Simulation summary

PBEsol on r²SCAN geometries gives an additional Ag atom in F-doped silica glass (SiOF) with 7% F (net charge +1, mean of the cells) (remark: not checked against measurements; the glass is a bond-switching model) a barrier to migrate 10 Å from its lowest site of 0.46 eV. PBEsol on r²SCAN geometries gives an extra Y atom in organosilicate glass (SiCOH) with one methyl group to each Si (charge +1, mean over cells) (remark: not checked against measurements; the glass is a bond-switching model; a saddle is unconfirmed; a lower path may be missing) a barrier to migrate 10 Å from its lowest site of 4.31 eV. r²SCAN+rVV10 on r²SCAN geometries gives an excess Co atom in non-crystalline TeO2 (net charge 0, mean of the cells) (remark: not checked against measurements; a learned potential made the glass) a barrier to migrate 10 Å from its lowest site of 2.17 eV. PBEsol on r²SCAN geometries predicts that an excess Mo atom in non-crystalline Sc2O3 (net charge +4, mean of the cells) (remark: not checked against measurements; a learned potential made the glass; a lower path may be missing) has a barrier to migrate 10 Å from its lowest site of 4.99 eV. r²SCAN+rVV10 on r²SCAN geometries predicts that an interstitial metal atom, Mn, in organosilicate low-k dielectric (SiCOH) with [CH3]/[Si] = 2/3 (net charge +1, mean of the cells) (remark: not checked against measurements; the glass is a bond-switching model) has a barrier to migrate 10 Å from its lowest site of 0.80 eV. r²SCAN+rVV10 on r²SCAN geometries predicts that an excess La atom in non-crystalline MgSiO3 (net charge +3, mean of the cells) (remark: not checked against measurements; a learned potential made the glass; a lower path may be missing) has a barrier to migrate 10 Å from its lowest site of 3.84 eV. HSE06 on r²SCAN geometries predicts that an extra Ge atom in amorphous Zr2Al2O7 (charge +2, mean over cells) (remark: not checked against measurements; a learned potential made the glass; a lower path may be missing) has a barrier to migrate 10 Å from its lowest site of 2.93 eV. r²SCAN+rVV10 on r²SCAN geometries gives an excess Mo atom in non-crystalline ZrSiO4 (net charge +2, mean of the cells) (remark: not checked against measurements; a learned potential made the glass) a barrier to migrate 10 Å from its lowest site of 2.49 eV.